Computed values

rubidium indium sulfide Rb$_{3}$InS$_{3}$ (C2/m); r2SCAN+rVV10; rms displacement along one axis at 0 K (Rb): 0.057 Å; rms displacement along one axis at 0 K (In): 0.043 Å; rms displacement along one axis at 0 K (S): 0.063 Å
SmO$_{2}$H$_{2}$Cl (Pnma); r2SCAN meta-GGA; rms displacement along one axis at 0 K (Sm): 0.034 Å; rms displacement along one axis at 0 K (O): 0.059 Å; rms displacement along one axis at 0 K (H): 0.140 Å; rms displacement along one axis at 0 K (Cl): 0.059 Å
InO (indium(II) oxide) (I4/mmm); r2SCAN meta-GGA; rms displacement along one axis at 0 K (In): 0.036 Å; rms displacement along one axis at 0 K (O): 0.056 Å
platinum gallium chromium oxide Pt$_{2}$GaCrO$_{8}$ (Cmmm); r2SCAN meta-GGA; rms displacement along one axis at 0 K (Pt): 0.023 Å; rms displacement along one axis at 0 K (Ga): 0.036 Å; rms displacement along one axis at 0 K (Cr): 0.035 Å; rms displacement along one axis at 0 K (O): 0.051 Å
potassium sodium zinc oxide KNaZnO$_{2}$ (C2/c); r2SCAN meta-GGA; rms displacement along one axis at 0 K (K): 0.067 Å; rms displacement along one axis at 0 K (Na): 0.062 Å; rms displacement along one axis at 0 K (Zn): 0.044 Å; rms displacement along one axis at 0 K (O): 0.064 Å
GaCdON (Pca2$_{1}$); r2SCAN meta-GGA; rms displacement along one axis at 0 K (Cd): 0.039 Å; rms displacement along one axis at 0 K (Ga): 0.036 Å; rms displacement along one axis at 0 K (O): 0.056 Å; rms displacement along one axis at 0 K (N): 0.050 Å
ZrCaGeO$_{5}$ (P$\bar{1}$); r2SCAN meta-GGA; rms displacement along one axis at 0 K (Ca): 0.053 Å; rms displacement along one axis at 0 K (Zr): 0.034 Å; rms displacement along one axis at 0 K (Ge): 0.035 Å; rms displacement along one axis at 0 K (O): 0.058 Å
strontium copper oxide Sr$_{4}$Cu$_{2}$O$_{7}$ (P2$_{1}$/c); r2SCAN meta-GGA; rms displacement along one axis at 0 K (Sr): 0.039 Å; rms displacement along one axis at 0 K (Cu): 0.036 Å; rms displacement along one axis at 0 K (O): 0.059 Å
Li$_{2}$SeO$_{4}$ (lithium selenate) (R$\bar{3}$); r2SCAN meta-GGA; rms displacement along one axis at 0 K (Li): 0.083 Å; rms displacement along one axis at 0 K (Se): 0.039 Å; rms displacement along one axis at 0 K (O): 0.065 Å
laitakarite (Bi$_{4}$Se$_{3}$); r2SCAN+rVV10; rms displacement along one axis at 0 K (Bi): 0.038 Å; rms displacement along one axis at 0 K (Se): 0.046 Å
Al$_{2}$SiSe (I$\bar{4}$2d); r2SCAN meta-GGA; rms displacement along one axis at 0 K (Al): 0.056 Å; rms displacement along one axis at 0 K (Si): 0.053 Å; rms displacement along one axis at 0 K (Se): 0.042 Å
KAl3(SO4)2(OH)6 (R-3m); r2SCAN meta-GGA; rms displacement along one axis at 0 K (K): 0.056 Å; rms displacement along one axis at 0 K (Al): 0.045 Å; rms displacement along one axis at 0 K (H): 0.131 Å; rms displacement along one axis at 0 K (S): 0.040 Å; rms displacement along one axis at 0 K (O): 0.057 Å
CuTeSeCl (P21/c); r2SCAN+rVV10; rms displacement along one axis at 0 K (Cu): 0.055 Å; rms displacement along one axis at 0 K (Te): 0.042 Å; rms displacement along one axis at 0 K (Se): 0.046 Å; rms displacement along one axis at 0 K (Cl): 0.061 Å
zinc cobalt iron oxide Zn$_{3}$CoFe$_{8}$O$_{16}$ (P$\bar{4}$m2); r2SCAN+U; rms displacement along one axis at 0 K (Zn): 0.040 Å; rms displacement along one axis at 0 K (Co): 0.040 Å; rms displacement along one axis at 0 K (Fe): 0.039 Å; rms displacement along one axis at 0 K (O): 0.052 Å
L10 InMg; r2SCAN meta-GGA; rms displacement along one axis at 0 K (Mg): 0.068 Å; rms displacement along one axis at 0 K (In): 0.045 Å
Y2FeO5 (Pnma); r2SCAN+U; rms displacement along one axis at 0 K (Y): 0.036 Å; rms displacement along one axis at 0 K (Fe): 0.037 Å; rms displacement along one axis at 0 K (O): 0.057 Å
CuYOTe (P4/nmm); r2SCAN meta-GGA; rms displacement along one axis at 0 K (Y): 0.038 Å; rms displacement along one axis at 0 K (Cu): 0.058 Å; rms displacement along one axis at 0 K (O): 0.055 Å; rms displacement along one axis at 0 K (Te): 0.040 Å
WNiDyNaO$_{6}$ (P2$_{1}$); r2SCAN+U; rms displacement along one axis at 0 K (Na): 0.065 Å; rms displacement along one axis at 0 K (Dy): 0.030 Å; rms displacement along one axis at 0 K (Ni): 0.038 Å; rms displacement along one axis at 0 K (W): 0.026 Å; rms displacement along one axis at 0 K (O): 0.055 Å
intermetallic Mn$_{5}$Co (Cmmm); r2SCAN meta-GGA; rms displacement along one axis at 0 K (Mn): 0.045 Å; rms displacement along one axis at 0 K (Co): 0.042 Å
Pr2Sn2O7 (Fd-3m); r2SCAN meta-GGA; rms displacement along one axis at 0 K (Pr): 0.033 Å; rms displacement along one axis at 0 K (Sn): 0.029 Å; rms displacement along one axis at 0 K (O): 0.054 Å
BiMg$_{2}$O$_{6}$P (Pnma); r2SCAN meta-GGA; rms displacement along one axis at 0 K (Bi): 0.031 Å; rms displacement along one axis at 0 K (Mg): 0.050 Å; rms displacement along one axis at 0 K (P): 0.041 Å; rms displacement along one axis at 0 K (O): 0.060 Å
CsNiBr3 (P63/mmc); r2SCAN+U+rVV10; rms displacement along one axis at 0 K (Cs): 0.051 Å; rms displacement along one axis at 0 K (Ni): 0.049 Å; rms displacement along one axis at 0 K (Br): 0.050 Å
Ba2Mg3Si4 (C2/m); r2SCAN meta-GGA; rms displacement along one axis at 0 K (Ba): 0.038 Å; rms displacement along one axis at 0 K (Mg): 0.059 Å; rms displacement along one axis at 0 K (Si): 0.054 Å
ordered Mg$_{0.5}$Zn$_{0.5}$O (Pmc2$_{1}$); r2SCAN meta-GGA; rms displacement along one axis at 0 K (Mg): 0.050 Å; rms displacement along one axis at 0 K (Zn): 0.042 Å; rms displacement along one axis at 0 K (O): 0.054 Å